Calculated properties

[TASK] tetragonal Sc3RuAg2 in #123: DOS within ~0.2 eV of EF = 0.563 states/eV per atom